Simulation summary

| compound | case | functional | remark | result |
|---|---|---|---|---|
| adsorbate-free Ru(0001) | C atom (bonded to 3 H and N; one of 4 alike) of intact adsorbed Zr(NEtMe)4, surface coverage 0.63 nm⁻² | PBEsol ΔSCF on r²SCAN+rVV10 geometries | its lab check passed, but had no case like this | core-level C 1s binding energy (from the Fermi level, calibrated to one measured line) 285.26 eV |
| α-Al₂O₃ (0001) (hydroxylated, bridging OH: 15.3 nm⁻²) | C atom (in C10H14IrO4; bonded to 3 H and C; C-C 1.52 Å; one of 2 alike) of the adsorbed product of the step O-H* + Ir(acac)3 → O-Ir(acac)2* + Hacac, surface coverage 0.73 nm⁻² | PBEsol ΔSCF on r²SCAN+rVV10 geometries | its lab check passed, but had no case like this; the product may have lower forms | core-level C 1s binding energy (from the vacuum level of the adsorbate-free surface, calibrated to one measured line) 288.96 eV |
| β-phase Ga₂O₃ (010) facet with a hydroxyl layer of 5.8 terminally bound and 5.8 bridge-bonded OH per nm² | C atom (in C2H6GaO; bonded to 3 H and O) of the adsorbed product of the step O-GaMe2* + N2O → O-GaMe(OMe)* + N2 (earlier: GaMe3 binds at O-H and loses Me as CH4), surface coverage 0.73 nm⁻² | r²SCAN ΔSCF on r²SCAN+rVV10 geometries | its lab check passed, but had no case like this; the product may have lower forms | core-level C 1s binding energy (from the vacuum level of the adsorbate-free surface, calibrated to one measured line) 291.35 eV |
| adsorbate-free Ta(110) | C atom (in C4F2; bonded to 2 C, and to 3 Ta of the surface) of reacted hexafluorobutadiene (split into 4 × F (on Ta) and C4F2 (on Ta)), surface coverage 0.81 nm⁻² | PBEsol ΔSCF on r²SCAN+rVV10 geometries | its lab check passed, but had no case like this; other products may be lower | core-level C 1s binding energy (from the Fermi level, calibrated to one measured line) 283.99 eV |
| α-cristobalite SiO₂(101) slab with single (Q3) silanols at a coverage of 4.9 nm⁻² | C atom (in C7H9Mn; bonded to H, 2 C and Mn; one of 4 alike) of the adsorbed product of the step O-H* + Mn(EtCp)2 → O-Mn(EtCp)* + EtCpH, surface coverage 0.61 nm⁻² | r²SCAN ΔSCF on r²SCAN+rVV10 geometries | its lab check passed, but had no case like this; the product may have lower forms | core-level C 1s binding energy (from the vacuum level of the adsorbate-free surface, calibrated to one measured line) 289.38 eV |
| surface-hydroxylated m-HfO₂(1̄11) (2.3 OH_t and 2.3 OH_br per nm²) | C atom (in C8H10O2Ru; bonded to 2 H, C and Ru; one of 2 alike) of the adsorbed product of the step Ru(dmbd)(CO)3 → Ru(dmbd)(CO)2* + CO (dmbd = 2,3-dimethylbutadiene), surface coverage 0.76 nm⁻² | r²SCAN ΔSCF on r²SCAN+rVV10 geometries | its lab check passed, but had no case like this; the product may have lower forms | core-level C 1s binding energy (from the vacuum level of the adsorbate-free surface, calibrated to one measured line) 288.62 eV |
| hydroxylated anatase TiO₂(001) at a terminal OH coverage of 4.7 nm⁻² | C atom (in C3H6O; bonded to O and 2 C, and to O of the surface) of reacted acetone (turned into C3H7O2 (with OH from the slab, on Ti)), surface coverage 0.78 nm⁻² | PBEsol ΔSCF on r²SCAN+rVV10 geometries | the real surface's full reconstruction is left out; other products may be lower | core-level C 1s binding energy (from the vacuum level of the adsorbate-free surface, calibrated to one measured line) 293.47 eV |
| adsorbate-free Mo(110) | C atom (in CH3Zn; bonded to 3 H and Zn) of reacted ZnMe2 (split into CH3Zn (on Mo) and CH3 (on Mo)), surface coverage 0.89 nm⁻² | PBEsol ΔSCF on r²SCAN+rVV10 geometries | its lab check passed, but had no case like this; other products may be lower; a charge-transfer final state, so the main line may lie higher | core-level C 1s binding energy (from the Fermi level, calibrated to one measured line) 283.02 eV |
| clean (100) surface of germanium with p(2×2) ordering of buckled dimers | C atom (bonded to 2 H, C and Ga; C-C 1.52 Å, C-Ga 2.07 Å) of intact adsorbed GaEt3, surface coverage 0.78 nm⁻² | r²SCAN ΔSCF on r²SCAN+rVV10 geometries | its lab check passed, but had no case like this; at best metastable, as a reacted form is lower | core-level C 1s binding energy (from the vacuum level of the adsorbate-free surface, calibrated to one measured line) 288.17 eV |
| bare Ag(111) | C atom (in C2H5Zn; bonded to 3 H and C) of the adsorbed product of the step ZnEt2 → ZnEt* + Et*, coverage 0.87 per nm² | RPBE ΔSCF on r²SCAN+rVV10 geometries | its lab check passed, but had no case like this; the product may have lower forms; a charge-transfer final state, so the main line may lie higher | core-level C 1s binding energy (from the Fermi level, calibrated to one measured line) 284.56 eV |
| bare, unpassivated (110) NiAl | C atom (bonded to H and 2 C; one of 4 alike) of adsorbed MgCp2 (with a ligand detached from its metal), surface coverage 1.08 nm⁻² | RPBE ΔSCF on r²SCAN+rVV10 geometries | its lab check passed, but had no case like this; partly dissociated, with a bond stretched by over 18% | core-level C 1s binding energy (from the Fermi level, calibrated to one measured line) 283.89 eV |
| (111) face of TiN with NH filling all positions of the missing next nitrogen layer | C atom (in C4H12NSi; bonded to 2 H, N and C; one of 2 alike) of the adsorbed product of the step N-H* + SiH2(NEt2)2 → N-SiH2(NEt2)* + HNEt2, surface coverage 1.08 nm⁻² | RPBE ΔSCF on r²SCAN+rVV10 geometries | its lab check passed, but had no case like this; an idealized termination; the product may have lower forms; the hole is probably overscreened in this small cell | core-level C 1s binding energy (from the Fermi level, calibrated to one measured line) 286.98 eV |